First-principles data

Task: estimate the DFT (r2SCAN) result for a neutral Ca vacancy (site 1 of 3) in Ca3Y (space group P4/nmm) (32-atom cell, Ca-rich).
Answer: formation energy 1.32 eV

Q: What does hybrid DFT (HSE06) give for CaPtAuAl2 (space group Fmm2)?
A: The density of states N(E) averaged over approximately EF ± 0.4 eV is 0.409 states/eV per atom, the arithmetic mean of the Voigt and Reuss shear moduli is 22.78 GPa, the modulus of elasticity (Hill average) is 63.00 GPa, the Poisson's ratio (Hill) is 0.383, the aggregate compressional wave velocity VP is 3.829 km/s and the polycrystalline shear wave velocity is 1.667 km/s.

Task: estimate the BEEF-vdW result for Ru_In^{0} in Nb2Ru3In (space group P4/mmm) (24-atom simulation cell).
Answer: density of states N(E) averaged over approximately EF ± 0.4 eV 0.920 states/eV per atom

Task: estimate the hybrid DFT (HSE06) result for Ru substituting for Rh (site 2 of 2) in HfNbRh6 (space group P-6m2) (1 in 18).
Answer: ΔE_sub 0.67 eV

Task: estimate the WC result for Y4Zn3Sn(10-10) surface (space group R-3m) (thickness t = 5.8 Å).
Answer: density of states N(E) averaged over approximately EF ± 0.2 eV 1.062 states/eV per atom

Task: estimate the DFT (LDA) result for In_Si in Co2ZrSi2 (space group I4/mmm) (1/10 substitution) (remark: doubtful: it includes the strain energy of another functional's geometry).
Answer: ΔE_sub 3.26 eV

Q: What does DFT (r2SCAN) give for Nb substituting for Mg in wurtzite MgTe (space group P63mc) (1 in 24) (remark: doubtful: the run may have ended in a false, metastable or unconverged electronic or spin state)?
A: The ΔE_sub is 3.68 eV.

Q: What does DFT (r2SCAN) give for ScZnIn2(001) surface (space group Cmcm) (thickness t = 7.4 Å)?
A: The calculated E_gap is 0.00 eV.

Task: estimate the DFT (LDA) result for Pb3Hg3SeTe5 (space group Cm) (remark: doubtful: it includes the strain energy of another functional's geometry).
Answer: heat of formation -0.13 eV atom⁻¹

Task: estimate the DFT (r2SCAN) result for a neutral Hf vacancy in HfTiC2 (space group P4/nmm) (32-atom cell).
Answer: average outward displacement of the defect's nearest neighbors 0.068 angstrom and displacement d_max of the most displaced host atom 0.127 angstrom

Task: estimate the HISS result for v_Se^{0} in Ta3WS6Se2 (space group Imm2) (24-atom simulation cell).
Answer: density of states N(E) averaged over approximately EF ± 0.4 eV 0.256 states/eV per atom

Task: estimate the DFT (PBEsol) result for Mn substituting for Fe in Sr3RuFe2O9 (space group P-3m1) (1 in 6).
Answer: density of states N(E) averaged over approximately EF ± 0.4 eV 0.420 states/eV per atom, spin polarization near EF 30.55 %, cell spin magnetic moment 28.79 μ_B and largest on-site spin moment 3.095 μ_B

Task: estimate the DFT (r2SCAN) result for H_i^{0} in CrNi6Sb (space group P4/mmm) (relative to the pure elements, supercell of 32 atoms).
Answer: formation energy -0.11 eV

Task: estimate the hybrid DFT (HSE06) result for HfAgZn(10-10) surface (space group P-62m) (thickness t = 6.7 Å).
Answer: density of states N(E) averaged over approximately EF ± 0.2 eV 0.532 states/eV per atom

Task: estimate the hybrid DFT (HSE06) result for FeCoPt2(010) surface (space group Cm) (thickness t = 4.0 Å).
Answer: calculated E_gap 0.00 eV

Q: What does DFT (r2SCAN) give for Ir substituting for Pt (next to 6 Pd and 6 Pt) in YPt2Pd3 (space group C2/m) (1 in 12)?
A: The density of states N(E) averaged over approximately EF ± 0.4 eV is 0.760 states/eV per atom.

Task: estimate the DFT (PBEsol) result for the (100) surface of WPt2Ni (space group I4/mmm) (9.5 Å film).
Answer: calculated E_gap 0.00 eV

Task: estimate the MS-B86bl result for a (110) film of Ca2PdAu (about 10 Å thick, with Mg for the outermost Ca).
Answer: electron work function 3.59 eV

Q: What does DFT (r2SCAN) give for As substituting for Bi in BaAgBi (space group P-6m2) (12.5% As)?
A: The a-axis length is 4.891 angstrom, the unit-cell edge length c is 4.808 angstrom, the average bond length at the dopant site (3 nearest neighbors) is 2.649 angstrom and the atomic volume change ΔΩ/Ω0 is -2.198 %.

Task: estimate the hybrid DFT (HSE06) result for Bi2AsS(11-20) surface (space group R-3m) (thickness t = 8.0 Å).
Answer: density of states N(E) averaged over approximately EF ± 0.2 eV 0.331 states/eV per atom

Q: What does PBEsol+DMFT give for S_Se (next to 3 In and 1 Mg) in MgMnIn4Se8 (space group R3m) (1/16 substitution) (remark: not the ground state)?
A: The largest paramagnetic-state d-shell local moment at long times is 4.514 μ_B and the largest instantaneous d-shell magnetic moment is 4.555 μ_B.

Task: estimate the DFT (PBEsol) result for Hf4GaGeB2 (space group Amm2).
Answer: cell volume per atom 16.9 A^3/atom

Task: estimate the DFT (LDA) result for an atomically thin sheet of InSbSe3 (remark: doubtful).
Answer: conduction band minimum below the vacuum level 4.80 eV

Q: What does HSE03 give for the (010) surface of sodium ozonide (NaO3) (space group Imm2) (thickness t = 16.2 Å) (remark: doubtful: it includes the strain energy of another functional's geometry)?
A: The E_surf is 0.52 J m⁻².